Computed values

DFT-r2SCAN gives an O atom (bonded to 2 In and 2 Zn; 3.62 Å from the defect) at interstitial H (charge -1; as a hydroxyl; nearest metals Zn at 2.6 Å, In at 2.8 Å, In at 2.8 Å, Zn at 2.9 Å and Zn at 3.1 Å) in InGaZnO4 (amorphous, low density, 4.75 g/cm³) (remark: not checked against measurements; a learned potential made the glass; it may ionize in a larger cell; metals trap two of the electrons, and in HSE06 such forms are almost never as stable as charge +1; without the cell's charged background, about 0.2 eV higher per unit of positive charge; with the core hole its sign may differ) an initial-state O 1s binding-energy shift (relative to its element's mean in the defect-free film) of 0.15 eV and an initial-state O 1s binding-energy shift (relative to the same atom without the defect) of -0.09 eV.